First-principles data

## Ru(CO)5 adsorbed on Ru(0001) precovered with 7.5 CO per nm², 1.59 nm² cell
r2SCAN+rVV10//rev-vdW-DF2 results
remark: the same calculation in rev-vdW-DF2 missed its lab check on clean surfaces; a ligand is bound by another atom than usual; an adsorbed state may be short-lived; it may split as it lands
shift in adsorption energy vs. the clean surface (positive if weaker): 0.93 eV

## monoclinic zirconium(IV) oxide (P21/c), Ti atom occupying a Zr lattice site adjacent to a Ge atom occupying a Zr lattice site, charge -2, atom: Ge with 3 O at 1.92 to 2.02 Å, part of the defect
r2SCAN ΔSCF results
remark: such values missed their lab check
Ge 2p core-level binding energy shift relative to substitutional Ge on the Zr site in charge state 0: -2.05 eV
initial-state component of the Ge 2p XPS chemical shift, referenced to germanium substituting for zirconium in the 0 charge state: -2.00 eV
final-state contribution to the Ge 2p core-level shift relative to Ge on the Zr site in charge state 0: -0.05 eV

## gaseous BCl3(py), name: trichloro(pyridine)boron
G0W0@ωB97X-D3(BJ)//ωB97X-D3(BJ) results
ionization energy of occupied level 1, counted from the highest, degenerate levels grouped: 10.2 eV
ionization energy of occupied level 2, counted from the highest, degenerate levels grouped: 10.6 eV
ionization energy of occupied level 3, counted from the highest, degenerate levels grouped: 11.0 eV
ionization energy of occupied level 4, counted from the highest, degenerate levels grouped: 11.3 eV
ionization energy of occupied level 5, counted from the highest, degenerate levels grouped: 11.3 eV
ionization energy of occupied level 6, counted from the highest, degenerate levels grouped: 12.1 eV

## Ti2N (P42/mnm), B trapped at a vacancy of N
PBEsol on rescaled r2SCAN geometries results
remark: not checked against measurements
log₁₀ cv for 50% B trapping at 100 °C (cv in vacancies per host atom): -25.1
log₁₀ cv for 50% B trapping at 400 °C (cv in vacancies per host atom): -13.9
log₁₀ cv for 50% B trapping at 800 °C (cv in vacancies per host atom): -8.7